Computed values

Calculations on HfPd6Cd (P4/mmm) with HSE06 (remark: without LO-TO splitting) yield a top zone-centre optical mode of 193 1/cm.
With r2SCAN, we obtain for orthorhombic InAl$_5$PAs$_5$ (#25) (pressurized to 4 GPa) (remark: without LO-TO splitting) a top zone-centre optical mode of 439 1/cm.
Calculations on cubic Sr$_2$AuAs (#225) (same cell size and shape as Ca$_2$AuAs) with MACE-MPA-0 (machine-learned potential) (remark: without LO-TO splitting) yield a top zone-centre optical mode of 151 1/cm.
With r2SCAN, we obtain for trigonal Sn$_3$Mg$_3$S$_5$Te (#156) (remark: without LO-TO splitting) a top zone-centre optical mode of 372 1/cm.
Calculations on InGa2AlN2As2 (Pm) (at 4 GPa) with r2SCAN (remark: without LO-TO splitting) yield a top zone-centre optical mode of 570 1/cm.
Calculations on thortveitite-type cobalt pyroarsenate (pressurized to 5 GPa) with HSE06 (remark: without LO-TO splitting) yield a top zone-centre optical mode of 1054 1/cm.
Calculations on tetragonal Al$_2$SnSe (#122) with r2SCAN (remark: without LO-TO splitting) yield a top zone-centre optical mode of 347 1/cm.
With PET-MAD-S 1.6 (machine-learned potential), we obtain for orthorhombic SrAu$_2$CuGe (#44) (remark: without LO-TO splitting) a top zone-centre optical mode of 233 1/cm.
Calculations on cubic Pt$_6$AuBi (#225) with HSE06 (remark: without LO-TO splitting) yield a top zone-centre optical mode of 169 1/cm.
With EAM (force field), we obtain for orthorhombic TaPt (#51) (-2% strain applied along the [001] axis) (remark: doubtful: it relaxed to a cell whose proportions differ from the given one's by over 8%; without LO-TO splitting) a top zone-centre optical mode of 157 1/cm.
Calculations on scheelite calcium tungstate (under +3.38% shear between [110] and [001]) with r2SCAN (remark: without LO-TO splitting) yield a top zone-centre optical mode of 925 1/cm. Measurements on unstrained CaWO4 (scheelite, I41/a) find a highest zone-centre phonon of 912 cm⁻¹ (single crystal, Raman, Ag mode).
Calculations on In2GaTeSe2 (P3m1) (-0.8% uniaxial strain along [11-20]) with PET-OMAD-S+D3(BJ) (machine-learned potential) (remark: without LO-TO splitting) yield a top zone-centre optical mode of 258 1/cm.
Calculations on hexagonal tungsten carbide with PBEsol (remark: without LO-TO splitting) yield a top zone-centre optical mode of 624 1/cm.
Calculations on tetragonal Cs2ThBr5I (No. 107) (+1.6% uniaxial deformation along [100]) with PET-MAD-S 1.6 (machine-learned potential) (remark: without LO-TO splitting) yield a top zone-centre optical mode of 179 1/cm.
With PET-MAD-S 1.6 (machine-learned potential), we obtain for La2InSi2 (Immm) (remark: without LO-TO splitting) a top zone-centre optical mode of 317 1/cm.
Calculations on TaTi3C2N2 (I4/mmm) with PBEsol (remark: without LO-TO splitting) yield a top zone-centre optical mode of 681 1/cm.